{"compound": "Er2Fe14Co3", "space_group": "R-3m", "system": "double counting: fixed, kelvin: 600", "method": "PBEsol+DMFT at 600 K with a fixed double counting", "remark": "4f levels left out", "magnetic-ion contribution to the states at the poorer edge of the DMFT gap (0 if there is no gap or a wide band sets it) [%]": 0.00}
{"compound": "molybdenum iridium germanide (Mo₄Ir₅Ge)", "space_group": "C2/m", "method": "r²SCAN", "theoretical density [g/cm³]": 15.95, "energy above the convex hull of competing phases [meV atom⁻¹]": 48, "atomization energy per atom [eV per atom]": 6.50, "N(EF) [per eV per atom]": 0.56}
{"compound": "rhodium gallium phosphide (Rh₄Ga₂P)", "space_group": "P4/mmm", "method": "derived from r2SCAN and from the RPA on formation and cohesion (on r2SCAN's orbitals)", "RPA–DFT formation energy discrepancy [eV per atom]": 0.06}
{"compound": "zirconium niobium manganese silicide (ZrNb₃Mn₆Si₂)", "space_group": "P3m1", "method": "r²SCAN", "largest atomic magnetic moment [Bohr magnetons]": 2.65, "magnetic polarization J [T]": 0.00, "spin polarization ratio at the Fermi energy (absolute value) [%]": 0.00}
{"compound": "manganese iron boride (Mn₂FeB₂)", "space_group": "P4/mbm", "method": "r²SCAN", "largest atomic magnetic moment [Bohr magnetons]": 2.37, "magnetic polarization J [T]": 1.71, "spin polarization ratio at the Fermi energy (absolute value) [%]": 43, "magnetic energy difference ΔE = E_other − EFM (lowest-energy other order) [meV per magnetic atom]": 50}
{"compound": "Nd2Pd3Sb4", "space_group": "Cmce", "method": "r2SCAN+rVV10", "theoretical density [g/cm³]": 9.04, "energy above the convex hull of competing phases [meV atom⁻¹]": 71, "N(EF) [per eV per atom]": 0.53}
{"compound": "Co2VO5", "space_group": "Cc", "method": "r2SCAN+U", "formation energy per atom [eV per atom]": -1.7}
{"compound": "scandium sulfide (Sc₂S₅)", "space_group": "P1̄", "method": "r2SCAN+rVV10", "formation energy per atom [eV per atom]": -1.5}